crystal & space group & case & theory & remark & result \\
\hline
α-quartz SiO₂(0001) with 9.7 Q2 silanols (OH groups) per nm² & - & etch step (*O)2Si(OH)2 + HF(g) + H2O(g) → (*O)SiF(OH)2 + *OH + H2O(g) (HF breaking the Si-O back bond, with H2O as the proton's relay), surface unit cell of 1.44 nm² & rev-vdW-DF2//r²SCAN+rVV10 & r2SCAN+rVV10 missed its lab check on barriers & reaction barrier with respect to the adsorbed reactant 1.53 eV; energy of the TS referenced to the separated reactants 0.53 eV; reverse reaction barrier with the products still adsorbed 0.53 eV \\
substitutional Ir on the W site in amorphous W₂C & - & averaged over sites & r2SCAN meta-GGA & not checked against measurements; a learned potential made the glass; sites were chosen for an easy hop of the host's atom & binding energy to a neighboring W vacancy (positive = attractive) -0.17 eV; energy barrier for hopping into an adjacent W vacancy 0.53 eV; vacancy-mechanism activation energy referenced to W self-diffusion, ΔEm − Eb with Eb positive for attraction -0.14 eV \\
CF3COOH adsorbed on Si(111), with one H on each top Si atom & - & coverage 0.87 per nm², intact & r²SCAN+rVV10 & at best metastable, as a reacted form is lower in r2SCAN+rVV10 & adsorption-induced deformation energy of the surface 0.01 eV; adsorbate distortion energy 0.01 eV; ΔE_int of the deformed adsorbate and slab -0.28 eV; non-local dispersion part of the adsorption energy -0.18 eV \\
gaseous tin tetrachloride (SnCl4) & - & Cl atom (bonded to Sn; one of 4 alike), free molecule & r²SCAN ΔSCF on r²SCAN+rVV10 geometries & - & Cl 2p3/2 ionization potential (IP, relative to vacuum, aligned to one experimental line) 206.28 eV; Cl 2p3/2 BE shift (reference: Cl attached to H in HCl vapor) -1.11 eV; initial-state contribution to the chlorine 2p3/2 chemical shift from chlorine bonded to hydrogen in HCl vapour 0.40 eV; screening contribution to the Cl 2p3/2 binding energy shift with respect to Cl bound to H in gaseous HCl -1.51 eV \\
AlZnY & P6₃/mmc & crystal structure from r2SCAN & HSE06 + Boltzmann transport with a constant mean free path & the same calculation in r2SCAN missed its lab check & ordinary RH (B ∥ a, B → 0, 295 K) 2.82 ×10⁻¹⁰ m³/C; ordinary part of the weak-field Hall coefficient at 295 K for H//c (RH < 0 if electron-like) 1.31 ×10⁻¹⁰ m³/C; ordinary RH at 295 K (low-field limit, directional average, negative if electron-like) 2.31 ×10⁻¹⁰ m³/C \\
Ir(CO)(PF₃)(g) dissociating to Ir(PF₃)(g) and CO(g) & - & - & CCSD(T)//ωB97X-D3(BJ) & not checked against measurements & bond strength (BDE, 0 K) 1.86 eV \\
monoclinic HfO₂ & P2₁/c & boron interstitial defect (Bᵢ), spin magnetic moments of 0 and 1 μB in charge states +3 and +2, respectively, metastable in charge state +3 & HSE06 hybrid DFT & one charge is never the lowest (negative U); from an extrapolated curve; such barriers missed their lab check, and real ones can be far lower & classical barrier to electron trapping by the defect in charge state +3, from configuration-coordinate curves 0.00 eV; non-radiative electron-capture barrier by Marcus theory, starting from charge state +3 0.01 eV \\
beta-Ga2O3 & C2/m & interstitial N, net spin 0 μB at charge +3 and 1 μB at charge +2, in a metastable form at charge +3 & HISS & the same atoms are lower as another defect; such barriers missed their lab check, and real ones can be far lower & classical barrier to electron trapping by the defect in charge state +3, from configuration-coordinate curves 0.51 eV; non-radiative electron-capture barrier by Marcus theory, starting from charge state +3 0.56 eV \\